Calculated properties

orthorhombic BaCu3Ga (space group Imma, no. 74); r²SCAN; closest Cu–Cu contact distance 2.43 Å; nearest-neighbour Cu–Ga distance 2.45 Å; nearest-neighbour Ba–Cu distance 3.27 Å
monoclinic Ca3Y2UAs6 (space group C2/m, no. 12); r2SCAN+rVV10; nearest-neighbour U–As distance 2.76 Å; nearest-neighbour Y–As distance 2.90 Å; nearest-neighbour Ca–As distance 2.96 Å
monoclinic Y2Mn2Ga2C (space group C2/m, no. 12); r²SCAN; nearest-neighbour Mn–C distance 1.95 Å; nearest-neighbour Y–C distance 2.50 Å; closest Ga–Ga contact distance 2.55 Å
tetragonal Rh3PdZn4 (space group P4/mmm, no. 123); r²SCAN; nearest-neighbour Rh–Zn distance 2.57 Å; nearest-neighbour Pd–Zn distance 2.63 Å
orthorhombic Pr2Co3Ge5 (space group Ibam, no. 72); r²SCAN; nearest-neighbour Co–Ge distance 2.34 Å; nearest-neighbour Pr–Ge distance 2.94 Å
krautite (MnHAsO4·H2O); r2SCAN+U+rVV10; nearest-neighbour H–O distance 0.98 Å; nearest-neighbour As–O distance 1.67 Å; nearest-neighbour Mn–O distance 2.10 Å
YNiPtGa (space group P63mc); r²SCAN; nearest-neighbour Ni–Ga distance 2.51 Å; nearest-neighbour Pt–Ga distance 2.56 Å; nearest-neighbour Y–Ni distance 2.86 Å
tetragonal TaVRh (space group P4mm, no. 99); r²SCAN; closest V–V contact distance 2.55 Å; nearest-neighbour V–Rh distance 2.59 Å; nearest-neighbour Ta–V distance 2.69 Å; nearest-neighbour Ta–Rh distance 2.71 Å
tetragonal PtAl4Ge (space group P4/mmm, no. 123); r²SCAN; nearest-neighbour Pt–Al distance 2.53 Å; nearest-neighbour Al–Ge distance 2.65 Å
orthorhombic Ca3Ag4Si4 (space group Immm, no. 71); r²SCAN; closest Si–Si contact distance 2.30 Å; nearest-neighbour Ag–Si distance 2.48 Å; nearest-neighbour Ca–Si distance 3.19 Å
cubic La7Ag (space group Fm-3m, no. 225); r²SCAN; nearest-neighbour La–Ag distance 3.62 Å; closest La–La contact distance 3.62 Å
hexagonal MoGa5 (space group P6_322, no. 182); r²SCAN; closest Ga–Ga contact distance 2.73 Å; nearest-neighbour Mo–Ga distance 2.73 Å
tetragonal ScHfInGa (space group P4mm, no. 99); r²SCAN; nearest-neighbour Hf–Ga distance 2.91 Å; nearest-neighbour Sc–Ga distance 2.91 Å; closest In–In contact distance 3.07 Å
tetragonal BaCa2Ga2 (space group I4/mmm, no. 139); r²SCAN; closest Ga–Ga contact distance 2.46 Å; nearest-neighbour Ca–Ga distance 3.18 Å; nearest-neighbour Ba–Ga distance 3.82 Å
tetragonal Ba2RhPt3Bi4 (space group P-4m2, no. 115); r2SCAN+rVV10; nearest-neighbour Pt–Bi distance 2.76 Å; nearest-neighbour Rh–Bi distance 2.76 Å; nearest-neighbour Ba–Rh distance 3.58 Å
orthorhombic Y2Ni4In3 (space group Cmce, no. 64); r²SCAN; nearest-neighbour Ni–In distance 2.59 Å; closest Ni–Ni contact distance 2.59 Å; nearest-neighbour Y–Ni distance 2.69 Å